First-principles data

Compound  Symmetry  Case  Theory  Remark  Result
Ni2AgS4  P2/m  -  DFT (PBEsol)  -  density of states within about 0.4 eV of the Fermi level 0.402 states/eV per atom
Ca3Cu2O4Cl2  I4/mmm  -1% biaxial strain in the (100) plane  LAK  -  density of states within about 0.4 eV of the Fermi level 0.142 states/eV per atom
C14H8CuAs6O2  P-1  at 3 GPa  DFT (r2SCAN)  -  density of states within about 0.4 eV of the Fermi level 0.092 states/eV per atom
FeSnPb2O6  No. 148  R-3 ordering, 0% unlike pairs  r²SCAN+rVV10  -  density of states within about 0.4 eV of the Fermi level 0.147 states/eV per atom; spin polarisation near the Fermi level 93.77 %; largest spin moment on one atom 3.450 μB; energy relative to the R3 order -7.965 meV/atom
Ba2MnSe4  No. 69  -  DFT (PBEsol)  not the ground state  density of states within about 0.4 eV of the Fermi level 0.611 states/eV per atom; largest spin moment on one atom 2.956 μB
Ge3Sn8C  No. 156  -  rMS-RPBEl  -  density of states within about 0.4 eV of the Fermi level 0.165 states/eV per atom
NbW2Mo8  No. 12  -  hybrid DFT (HSE06)  -  density of states within about 0.4 eV of the Fermi level 0.401 states/eV per atom
Mn3Fe3Pd2Ni4  No. 10  -  OFR2  -  density of states within about 0.4 eV of the Fermi level 0.683 states/eV per atom; spin polarisation near the Fermi level -36.97 %; largest spin moment on one atom 3.574 μB